formula, space group, case, measured, functional, result
Mg4La2NdPd4, Immm, -, -, MACE-MPA-0 (machine-learned potential), bulk modulus 59 GPa
alpha-TeO2, P41212, "+2% uniaxial strain along [001], other dimensions held", "unstrained TeO2 (α, P41212): optical gap 3.75 eV", DD-r2SCANH, calculated band gap Eg 4.76 eV